Calculated properties

Task: estimate the r2SCAN result for Sc4AsSb2Bi in P2/m.
Answer: DOS within ~0.2 eV of EF 0.145 states/eV per atom

Q: What does PBEsol give for CsKPH5 in Cm (remark: doubtful)?
A: The effective mass of electrons is 0.72 mₑ.

Q: What does r2SCAN give for Mn3Sn in Pm-3n (remark: not the ground state)?
A: The ρ is 6.985 g cm⁻³, the ⟨dNN⟩ is 2.639 Å, the a-axis lattice constant is 5.127 Å and the shortest Sn–X distance (X any atom) is 2.866 Å.

Q: What does MACE-MPA-0 (machine-learned potential) give for RhPt3Pd2 in P4/mmm?
A: The K0 is 218 GPa.

Task: estimate the HSE06 result for YHf2NbO8 in I-4m2.
Answer: volume per atom 13 Å³/atom

Q: What does HSE06 give for BeAg2SiTe3S in P1?
A: The calculated direct gap Eg,dir is 2.076 eV and the harmonic mean of the directional hole effective masses is 0.282 mₑ.

Q: What does rVV10 give for TaSn3SSe7 in P3m1 (ε_biax = +0.5% in the (0001) plane)?
A: The DOS within ~0.4 eV of EF is 0.267 states/eV per atom, the E_strain is 0.495 meV atom⁻¹ and the mean biaxial stress (tension positive) is 0.577 GPa.

Q: What does HSE06 give for BaAg2GeSSe3 in P1?
A: The calculated band-gap energy is 1.2 eV.